According to r2SCAN meta-GGA, Ba$_{2}$RuH$_{6}$ (Fm-3m, No. 225) has a static dielectric constant of 10.7.

According to r2SCAN+U and HSE06, CsTiP$_{2}$O$_{7}$ (P2$_{1}$/c, No. 14) has an electronic dielectric constant of 2.75, an ε$_{ion}$ of 4.59, a refractive index (RI) of 1.66, a birefringence of 0.046, a normal-incidence reflectivity from ε$_{∞}$ of 0.061 and an electronic polarisability of 14.3 Å³ per formula unit.

At the HSE06 + spin-orbit coupling level, electrons in α-BeI2 (Ibam) shows a Seebeck coefficient at 900 K and a carrier concentration of 1e+18 cm⁻³ of -666 μV/K, a Seebeck coefficient at 900 K and a carrier concentration of 1e+19 cm⁻³ of -468 μV/K, a Seebeck coefficient at 900 K and a carrier concentration of 1e+20 cm⁻³ of -273 μV/K and a Seebeck coefficient at 900 K and a carrier concentration of 1e+21 cm⁻³ of -109 μV/K.

At the r2SCAN and r2SCAN+rVV10 level, Ca$_{4}$BiSbO (I4mm, No. 107) shows a highest infrared-active longitudinal optical mode frequency of 385 1/cm.

According to r2SCAN meta-GGA, TlSrF$_{5}$ (C2/c, No. 15) (at 300 K) has a percentage ratio of third-order to harmonic forces under classical thermal sampling of 20, a four-phonon scattering as a percentage of all scattering of heat-carrying phonons of 26 and a percentage contribution of tunneling to thermal conductivity of 35.

According to HSE06 + spin-orbit coupling, conduction electrons in Ca$_{2}$Nb$_{2}$O$_{7}$ (Cmc2$_{1}$, No. 36) has a (S²σ/τ)_max at T = 300 K of 11 ×10¹⁰ W/(m K² s), a (S²σ/τ)_max at T = 600 K of 23 ×10¹⁰ W/(m K² s) and a (S²σ/τ)_max at T = 900 K of 31 ×10¹⁰ W/(m K² s).

At the r2SCAN+U level, Mg$_{2}$NiO$_{3}$ (P-3m1, No. 164) shows a formation energy from the elements of -2.44 eV per atom.

According to r2SCAN+rVV10, C$_{12}$H$_{18}$BaN$_{8}$O$_{10}$ (C2, No. 5) has a mean vibrational wavenumber of the Ba sublattice of 101 1/cm, a mean vibrational wavenumber of the C sublattice of 895 1/cm, a mean vibrational wavenumber of the O sublattice of 461 1/cm, a mean vibrational wavenumber of the N sublattice of 788 1/cm and a mean vibrational wavenumber of the H sublattice of 1714 1/cm.

According to r2SCAN and r2SCAN+rVV10, BaSrSeS (R3m) (remark: signs depend on the cell's orientation) has a lattice contribution to the linear electro-optic coefficient r$_{51}$ of 0.11 pm/V, a lattice contribution to the linear electro-optic coefficient r$_{13}$ of 0.05 pm/V, a lattice contribution to the linear electro-optic coefficient r$_{22}$ of 0.02 pm/V and a lattice contribution to the linear electro-optic coefficient r$_{33}$ of 0.17 pm/V.

At the r2SCAN + spin-orbit coupling level, holes in CdBeTe2 (Cm) shows a highest power factor normalised by the relaxation time at 300 K with a Seebeck coefficient of magnitude no less than 100 microvolts per K of 3.3 ×10¹⁰ W/(m K² s) and a highest power factor normalised by the relaxation time at 600 K with a Seebeck coefficient of magnitude no less than 100 microvolts per K of 16 ×10¹⁰ W/(m K² s).

At the r2SCAN+U level, NbVO$_{4}$ (P2/c, No. 13) (at 300 K) shows an upper cut-off frequency enclosing 50% of the integrated spectral thermal conductivity κ(ω) of 88 1/cm and an upper cut-off frequency enclosing 90% of the integrated spectral thermal conductivity κ(ω) of 267 1/cm.

According to r2SCAN meta-GGA, Pd$_{2}$CuZn$_{3}$ (P4/mmm, No. 123) has a Drude plasma frequency of 7.2 eV, an rms electron speed at E$_{F}$ of 1.04 ×10⁶ m/s, a total DOS at the Fermi level (both spins) of 0.24 per eV per atom, a total e–ph coupling constant of 0.25, a λ$_{tr}$ of 0.26 and a λ$_{tr}$-weighted median phonon energy of 12 meV.

At the r2SCAN meta-GGA level, MgCu2-type YFe$_{2}$ shows a single-axis rms displacement u$_{rms}$ (Y, 298 K) of 0.083 angstrom and a single-axis rms displacement u$_{rms}$ (Fe, 298 K) of 0.087 angstrom.

At the r2SCAN + spin-orbit coupling level, LuTe3 (Cmcm) (remark: The undoped crystal's own electrons and holes change the coefficient by 10 μV/K or more up to 10²⁰ per cm³ at 300 K, up to 10²¹ at 600 K and up to 10²¹ at 900 K, and the second set's often at heavier doping and lower temperature too. Those values, of which some even have their sign reversed, hang on the overlap, and on giving electrons and holes the same relaxation time. r2SCAN can close a real gap) shows a relaxation-time-normalized electrical conductivity of the undoped crystal parallel to the c axis at 300 K of 1100 ×10¹⁸ per Ω m s, a relaxation-time-normalized electrical conductivity of the undoped crystal parallel to the c axis at 600 K of 1100 ×10¹⁸ per Ω m s and a relaxation-time-normalized electrical conductivity of the undoped crystal parallel to the c axis at 900 K of 1100 ×10¹⁸ per Ω m s.

According to HSE06 + spin-orbit coupling, Cu$_{4}$CdZnSn$_{2}$S$_{8}$ (P-42m, No. 111) has an a-axis Seebeck coefficient α$_{a}$ (undoped, T = 600 K) of -558 μV/K, an a-axis Seebeck coefficient α$_{a}$ (undoped, T = 900 K) of -344 μV/K, a thermopower S (undoped, c direction, 600 K) of -610 μV/K and a thermopower S (undoped, c direction, 900 K) of -405 μV/K.

According to r2SCAN+U, ZnMnSn$_{2}$O$_{6}$ (R3, No. 146) (at 300 K) has a κ$_{ph}$ ∥ a of 6.8 W/(m K), a b-axis lattice thermal conductivity of 6.8 W/(m K) and a lattice thermal conductivity κ$_{l}$ in the c direction of 5.0 W/(m K).